First-principles data

- AlInGaN$_3$ (aluminum indium gallium nitride) (space group I4mm, no. 107): SevenNet-l3i5 (machine-learned potential) lowest zone-center optical phonon frequency (negative if imaginary) 88.89 cm⁻¹
- Ba$_2$PSbO$_6$ (space group Fm-3m, no. 225): DFT (r2SCAN) lowest zone-center optical phonon frequency (negative if imaginary) -169.0 cm⁻¹